Computed values

Y2Co15Al2 [R-3m] | r²SCAN | formation energy from the elements: -0.1 eV/atom
Tm6PtSi2 [P-62m] | r²SCAN | theoretical density: 9.80 g/cm³ | N(EF): 0.734 per eV per atom
SbSBr (antimony sulfobromide) [Pnma] | r2SCAN+D4 | theoretical density: 4.76 g/cm³ | energy above the convex hull of competing phases: -40 meV per atom; vs measured: density = 4.94 g/cm³ (298 K, X-ray)
Y2Rh3Ir3B [R3m] | r²SCAN | bulk modulus B0: 213 GPa
CeZnAsN [R-3m] | HSE06 | calculated lowest direct bandgap: 0.91 eV
VMn2Sb3 [P6_3/mcm] | r²SCAN | formation energy from the elements: -0.2 eV/atom
CaGe2F6 [P4_2/m] | GGA-PBE | formation energy from the elements: -2.7 eV/atom
NiAuF4 [P2/m] | r2SCAN+U | cell volume per atom: 13 A^3/atom
Ca4SiSBr2 [Cccm] | r2SCAN+rVV10 | formation energy from the elements: -1.7 eV/atom
VO [Pm-3m] | r²SCAN | theoretical density: 5.62 g/cm³ | E_coh: 5.95 eV/atom | N(EF): 0.488 per eV per atom; vs measured: VO (Fm-3m): cohesive energy = 1195 kJ/mol (heats of formation); VO (rock-salt, Fm-3m): density = 5.758 g/cm³ (287 K)
Rb2NiFeO4 [P2221] | r2SCAN+U | formation energy from the elements: -1.5 eV/atom
Ni3O4 [Imma] | r2SCAN+U+rVV10 | cell volume per atom: 10 A^3/atom